Computed values

compound & symmetry & method & theoretical band gap [eV] \\
\hline
La$_5$O$_4$(SeO$_3$)$_2$Br$_3$ & C2/m, monoclinic & HSE06 hybrid DFT & 4.94 \\
LaY$_3$Te$_6$ & P2$_1$/m, monoclinic & HSE06 hybrid DFT & 0.82 \\
CsH$_2$F & Pmmn, orthorhombic & HSE06 hybrid DFT & 6.66 \\
K$_2$S$_2$O$_5$ & P2$_1$/m, monoclinic & HSE06 hybrid DFT & 4.75 \\
Ba3Al2Ge3 & Cmcm & HSE06 hybrid DFT & 0.00 \\
BaNpO2(PO4)·H2O & P21/c & HSE06 hybrid DFT & 4.09 \\
La$_5$PTe$_5$ & C2/m, monoclinic & r2SCAN+rVV10 & 0.00 \\
NaAu$_2$O$_4$ & I4$_1$/a, tetragonal & HSE06 hybrid DFT & 0.00 \\
Ni$_2$CoBr$_6$ & C2/m, monoclinic & HSE06 hybrid DFT & 3.42 \\
C4H7AgN2O3 & C2221 & HSE06 hybrid DFT & 4.96 \\
LiCe5Te8 & C2 & r2SCAN+rVV10 & 0.87 \\
GeSbTe$_3$ & R$\bar{3}$, rhombohedral & HSE06 hybrid DFT & 0.54 \\
BaSb$_2$Te$_4$ & Cmcm, orthorhombic & HSE06 hybrid DFT & 0.42 \\
MgCo$_2$RuC & P4/mmm, tetragonal & HSE06 hybrid DFT & 0.00 \\
KAu$_3$Sn$_3$ & Pmmn, orthorhombic & r2SCAN meta-GGA & 0.00 \\
La$_2$RhAgZn$_4$ & Amm2, orthorhombic & r2SCAN meta-GGA & 0.00 \\